DFT results

1. orthorhombic AgZn4 intermetallic (Immm): GGA-PBEsol (remark: without LO-TO splitting) top optical phonon 175 cm⁻¹
2. rhombohedral Ag6InAl intermetallic (R-3): MACE-MPA-0 (machine-learned potential) (remark: without LO-TO splitting) top optical phonon 212 cm⁻¹
3. orthorhombic titanium tungsten niobium oxide TiW2NbO8 (Cmm2): PET-OMat-S (machine-learned potential) (remark: doubtful: it relaxed to a cell whose proportions differ from the given one's by over 8%; without LO-TO splitting) top optical phonon 688 cm⁻¹
4. trigonal Pt2PdNi3 intermetallic (P3m1): EAM (force field) (remark: without LO-TO splitting) top optical phonon 276 cm⁻¹